Compound & Space group & Case & Theory & Calculated E_gap [eV] \\
\hline
trigonal LaBiSc2O6 & #156 & using the LaYSc2O6 cell parameters & revTPSS & 1.92 \\